Compound & Symmetry & Method & Result \\
\hline
Y4Ir2Ga & R-3m & r2SCAN meta-GGA & ω$_{p}$ 3.67 eV; root-mean-square Fermi velocity 4.82 ×10⁵ m/s; ρ$_{0λ}$ product 18.0 ×10⁻¹⁶ Ω m²; lowest plasma frequency ω$_{p}$ 3.60 eV; largest intraband plasma frequency 3.80 eV; ρλ along the most favorable axis 16.6 ×10⁻¹⁶ Ω m² \\
Pd9AuTe2 & P4/mmm, no. 123 & r2SCAN meta-GGA & ω$_{p}$ 2.55 eV; root-mean-square Fermi velocity 2.50 ×10⁵ m/s; ρ$_{0λ}$ product 22.4 ×10⁻¹⁶ Ω m²; lowest plasma frequency ω$_{p}$ 1.95 eV; largest intraband plasma frequency 2.80 eV; ρλ along the most favorable axis 18.8 ×10⁻¹⁶ Ω m² \\
orthorhombic ZrPd$_{2}$Zn & Pmmn & r2SCAN meta-GGA & ω$_{p}$ 4.10 eV; root-mean-square Fermi velocity 4.53 ×10⁵ m/s; ρ$_{0λ}$ product 14.6 ×10⁻¹⁶ Ω m²; lowest plasma frequency ω$_{p}$ 3.91 eV; largest intraband plasma frequency 4.21 eV; ρλ along the most favorable axis 13.7 ×10⁻¹⁶ Ω m² \\
hexagonal TiTaGaN & P$\bar{6}$m2 & r2SCAN meta-GGA & ω$_{p}$ 4.29 eV; root-mean-square Fermi velocity 4.44 ×10⁵ m/s; ρ$_{0λ}$ product 12.4 ×10⁻¹⁶ Ω m²; lowest plasma frequency ω$_{p}$ 2.46 eV; largest intraband plasma frequency 4.96 eV; ρλ along the most favorable axis 9.41 ×10⁻¹⁶ Ω m² \\
monoclinic Zr$_{2}$NiIr & P2$_{1}$/m & r2SCAN meta-GGA & ω$_{p}$ 3.85 eV; root-mean-square Fermi velocity 3.62 ×10⁵ m/s; ρ$_{0λ}$ product 13.1 ×10⁻¹⁶ Ω m²; lowest plasma frequency ω$_{p}$ 3.26 eV; largest intraband plasma frequency 4.21 eV; ρλ along the most favorable axis 11.5 ×10⁻¹⁶ Ω m² \\
monoclinic Tl$_{2}$PuGeTe$_{4}$ & P2/m & r²SCAN+rVV10 & ω$_{p}$ 0.30 eV; root-mean-square Fermi velocity 1.27 ×10⁵ m/s; ρ$_{0λ}$ product 824 ×10⁻¹⁶ Ω m²; lowest plasma frequency ω$_{p}$ 0.21 eV; largest intraband plasma frequency 0.37 eV; ρλ along the most favorable axis 633 ×10⁻¹⁶ Ω m² \\
cubic ScPdZn$_{3}$ & Pm$\bar{3}$m & r2SCAN meta-GGA & ω$_{p}$ 3.00 eV; root-mean-square Fermi velocity 3.25 ×10⁵ m/s; ρ$_{0λ}$ product 19.5 ×10⁻¹⁶ Ω m² \\
rhombohedral Na$_{4}$LiPa$_{3}$S$_{8}$ & R$\bar{3}$m & r2SCAN meta-GGA & ω$_{p}$ 0.84 eV; root-mean-square Fermi velocity 1.26 ×10⁵ m/s; ρ$_{0λ}$ product 96.7 ×10⁻¹⁶ Ω m²; lowest plasma frequency ω$_{p}$ 0.67 eV; largest intraband plasma frequency 0.92 eV; ρλ along the most favorable axis 83.0 ×10⁻¹⁶ Ω m² \\
tetragonal CoGa$_{4}$Al & I4/mcm & r2SCAN meta-GGA & ω$_{p}$ 2.90 eV; root-mean-square Fermi velocity 3.61 ×10⁵ m/s; ρ$_{0λ}$ product 22.8 ×10⁻¹⁶ Ω m²; lowest plasma frequency ω$_{p}$ 2.76 eV; largest intraband plasma frequency 3.17 eV; ρλ along the most favorable axis 19.1 ×10⁻¹⁶ Ω m² \\
tetragonal Ba$_{2}$InBi$_{4}$ & I4/mmm & r²SCAN+rVV10 & ω$_{p}$ 5.37 eV; root-mean-square Fermi velocity 10.5 ×10⁵ m/s; ρ$_{0λ}$ product 19.0 ×10⁻¹⁶ Ω m²; lowest plasma frequency ω$_{p}$ 1.92 eV; largest intraband plasma frequency 6.43 eV; ρλ along the most favorable axis 13.6 ×10⁻¹⁶ Ω m² \\
orthorhombic BaCa$_{4}$Mg & Pmma & r2SCAN meta-GGA & ω$_{p}$ 1.83 eV; root-mean-square Fermi velocity 2.67 ×10⁵ m/s; ρ$_{0λ}$ product 45.1 ×10⁻¹⁶ Ω m²; lowest plasma frequency ω$_{p}$ 1.41 eV; largest intraband plasma frequency 2.28 eV; ρλ along the most favorable axis 30.9 ×10⁻¹⁶ Ω m² \\
trigonal Ti$_{3}$Fe$_{2}$Co & P$\bar{3}$m1 & r2SCAN meta-GGA & ω$_{p}$ 3.76 eV; root-mean-square Fermi velocity 4.17 ×10⁵ m/s; ρ$_{0λ}$ product 15.4 ×10⁻¹⁶ Ω m²; lowest plasma frequency ω$_{p}$ 3.73 eV; largest intraband plasma frequency 3.77 eV; ρλ along the most favorable axis 15.3 ×10⁻¹⁶ Ω m² \\
orthorhombic Ca$_{2}$NiIrSn$_{2}$ & Ibam & r2SCAN meta-GGA & ω$_{p}$ 2.71 eV; root-mean-square Fermi velocity 3.30 ×10⁵ m/s; ρ$_{0λ}$ product 23.9 ×10⁻¹⁶ Ω m²; lowest plasma frequency ω$_{p}$ 2.29 eV; largest intraband plasma frequency 2.91 eV; ρλ along the most favorable axis 20.9 ×10⁻¹⁶ Ω m² \\
KAg2AmTe4 & I4mm & r²SCAN+rVV10 & ω$_{p}$ 3.81 eV; root-mean-square Fermi velocity 5.49 ×10⁵ m/s; ρ$_{0λ}$ product 29.8 ×10⁻¹⁶ Ω m²; lowest plasma frequency ω$_{p}$ 0.31 eV; largest intraband plasma frequency 4.67 eV; ρλ along the most favorable axis 20.3 ×10⁻¹⁶ Ω m² \\
Sc2Rh5CuSi2 & P4/mbm & r2SCAN meta-GGA & ω$_{p}$ 3.07 eV; root-mean-square Fermi velocity 3.77 ×10⁵ m/s; ρ$_{0λ}$ product 21.7 ×10⁻¹⁶ Ω m²; lowest plasma frequency ω$_{p}$ 2.38 eV; largest intraband plasma frequency 4.12 eV; ρλ along the most favorable axis 12.4 ×10⁻¹⁶ Ω m² \\
hexagonal LaNi$_{2}$Au$_{3}$ & P6/mmm & r2SCAN meta-GGA & ω$_{p}$ 3.28 eV; root-mean-square Fermi velocity 5.07 ×10⁵ m/s; ρ$_{0λ}$ product 25.3 ×10⁻¹⁶ Ω m²; lowest plasma frequency ω$_{p}$ 3.18 eV; largest intraband plasma frequency 3.45 eV; ρλ along the most favorable axis 22.6 ×10⁻¹⁶ Ω m² \\
orthorhombic Ta$_{5}$W & Cmmm & r2SCAN meta-GGA & ω$_{p}$ 6.91 eV; root-mean-square Fermi velocity 5.50 ×10⁵ m/s; ρ$_{0λ}$ product 6.06 ×10⁻¹⁶ Ω m²; lowest plasma frequency ω$_{p}$ 5.90 eV; largest intraband plasma frequency 8.07 eV; ρλ along the most favorable axis 4.38 ×10⁻¹⁶ Ω m² \\
hexagonal Sc$_{6}$PdGe$_{2}$ & P$\bar{6}$2m & r2SCAN meta-GGA & ω$_{p}$ 2.00 eV; root-mean-square Fermi velocity 2.49 ×10⁵ m/s; ρ$_{0λ}$ product 35.2 ×10⁻¹⁶ Ω m²; lowest plasma frequency ω$_{p}$ 1.18 eV; largest intraband plasma frequency 3.03 eV; ρλ along the most favorable axis 16.9 ×10⁻¹⁶ Ω m² \\
hexagonal EuCo$_{2}$Al$_{9}$ & P6/mmm & r2SCAN meta-GGA & ω$_{p}$ 3.20 eV; root-mean-square Fermi velocity 6.62 ×10⁵ m/s; ρ$_{0λ}$ product 32.6 ×10⁻¹⁶ Ω m²; lowest plasma frequency ω$_{p}$ 2.85 eV; largest intraband plasma frequency 3.81 eV; ρλ along the most favorable axis 24.3 ×10⁻¹⁶ Ω m² \\
tetragonal Ac$_{3}$PN$_{5}$ & I4/mcm & r2SCAN meta-GGA & ω$_{p}$ 1.85 eV; root-mean-square Fermi velocity 2.61 ×10⁵ m/s; ρ$_{0λ}$ product 42.7 ×10⁻¹⁶ Ω m²; lowest plasma frequency ω$_{p}$ 1.27 eV; largest intraband plasma frequency 2.08 eV; ρλ along the most favorable axis 36.9 ×10⁻¹⁶ Ω m² \\
tetragonal In$_{15}$SnBi$_{4}$ & P4/mmm & r²SCAN+rVV10 & ω$_{p}$ 7.08 eV; root-mean-square Fermi velocity 11.1 ×10⁵ m/s; ρ$_{0λ}$ product 11.6 ×10⁻¹⁶ Ω m²; lowest plasma frequency ω$_{p}$ 7.00 eV; largest intraband plasma frequency 7.24 eV; ρλ along the most favorable axis 11.5 ×10⁻¹⁶ Ω m² \\
Y2RuIrGe2 & Pmc21 & r2SCAN meta-GGA & ω$_{p}$ 2.32 eV; root-mean-square Fermi velocity 2.95 ×10⁵ m/s; ρ$_{0λ}$ product 29.1 ×10⁻¹⁶ Ω m²; lowest plasma frequency ω$_{p}$ 1.59 eV; largest intraband plasma frequency 2.96 eV; ρλ along the most favorable axis 17.4 ×10⁻¹⁶ Ω m² \\
orthorhombic Ca$_{3}$Cu$_{2}$Zn$_{3}$ & Cmcm & r2SCAN meta-GGA & ω$_{p}$ 3.69 eV; root-mean-square Fermi velocity 4.12 ×10⁵ m/s; ρ$_{0λ}$ product 16.6 ×10⁻¹⁶ Ω m²; lowest plasma frequency ω$_{p}$ 2.41 eV; largest intraband plasma frequency 4.30 eV; ρλ along the most favorable axis 12.4 ×10⁻¹⁶ Ω m² \\
HfNiIrZn & I-4m2 & r2SCAN meta-GGA & ω$_{p}$ 4.96 eV; root-mean-square Fermi velocity 6.87 ×10⁵ m/s; ρ$_{0λ}$ product 13.9 ×10⁻¹⁶ Ω m²; lowest plasma frequency ω$_{p}$ 2.62 eV; largest intraband plasma frequency 7.74 eV; ρλ along the most favorable axis 5.80 ×10⁻¹⁶ Ω m² \\
Ca2RhTiO6 & P2_1/c, no. 14 & r2SCAN meta-GGA & ω$_{p}$ 1.49 eV; root-mean-square Fermi velocity 1.54 ×10⁵ m/s; ρ$_{0λ}$ product 36.4 ×10⁻¹⁶ Ω m²; lowest plasma frequency ω$_{p}$ 1.37 eV; largest intraband plasma frequency 1.58 eV; ρλ along the most favorable axis 33.7 ×10⁻¹⁶ Ω m² \\
orthorhombic Ag$_{2}$ZnGa & Imm2 & r2SCAN meta-GGA & ω$_{p}$ 8.08 eV; root-mean-square Fermi velocity 12.9 ×10⁵ m/s; ρ$_{0λ}$ product 10.1 ×10⁻¹⁶ Ω m²; lowest plasma frequency ω$_{p}$ 8.00 eV; largest intraband plasma frequency 8.18 eV; ρλ along the most favorable axis 9.82 ×10⁻¹⁶ Ω m² \\
orthorhombic UMnAl$_{2}$ & Cmcm & r2SCAN meta-GGA & ω$_{p}$ 2.49 eV; root-mean-square Fermi velocity 2.13 ×10⁵ m/s; ρ$_{0λ}$ product 21.0 ×10⁻¹⁶ Ω m²; lowest plasma frequency ω$_{p}$ 2.03 eV; largest intraband plasma frequency 2.77 eV; ρλ along the most favorable axis 17.9 ×10⁻¹⁶ Ω m² \\
triclinic AuGaSn & P$\bar{1}$ & r2SCAN meta-GGA & ω$_{p}$ 5.55 eV; root-mean-square Fermi velocity 9.23 ×10⁵ m/s; ρ$_{0λ}$ product 15.8 ×10⁻¹⁶ Ω m²; lowest plasma frequency ω$_{p}$ 4.61 eV; largest intraband plasma frequency 6.25 eV; ρλ along the most favorable axis 13.2 ×10⁻¹⁶ Ω m² \\
orthorhombic Am$_{4}$Pd$_{3}$Cu & Pmm2 & r2SCAN meta-GGA & ω$_{p}$ 3.07 eV; root-mean-square Fermi velocity 4.01 ×10⁵ m/s; ρ$_{0λ}$ product 23.3 ×10⁻¹⁶ Ω m²; lowest plasma frequency ω$_{p}$ 2.91 eV; largest intraband plasma frequency 3.16 eV; ρλ along the most favorable axis 21.9 ×10⁻¹⁶ Ω m² \\
Nb2Ru5ZnB2 & P4/mbm, no. 127 & r2SCAN meta-GGA & ω$_{p}$ 3.73 eV; root-mean-square Fermi velocity 3.80 ×10⁵ m/s; ρ$_{0λ}$ product 14.6 ×10⁻¹⁶ Ω m²; lowest plasma frequency ω$_{p}$ 2.40 eV; largest intraband plasma frequency 5.50 eV; ρλ along the most favorable axis 7.16 ×10⁻¹⁶ Ω m² \\
hexagonal Lu$_{2}$CoAl$_{3}$ & P6$_{3}$/mmc & r2SCAN meta-GGA & ω$_{p}$ 2.40 eV; root-mean-square Fermi velocity 3.07 ×10⁵ m/s; ρ$_{0λ}$ product 28.3 ×10⁻¹⁶ Ω m²; lowest plasma frequency ω$_{p}$ 2.36 eV; largest intraband plasma frequency 2.43 eV; ρλ along the most favorable axis 27.7 ×10⁻¹⁶ Ω m² \\
Mn3Pt4Ga & I4/mmm & r2SCAN meta-GGA & ω$_{p}$ 3.91 eV; root-mean-square Fermi velocity 6.52 ×10⁵ m/s; ρ$_{0λ}$ product 22.2 ×10⁻¹⁶ Ω m²; lowest plasma frequency ω$_{p}$ 3.66 eV; largest intraband plasma frequency 4.38 eV; ρλ along the most favorable axis 17.9 ×10⁻¹⁶ Ω m² \\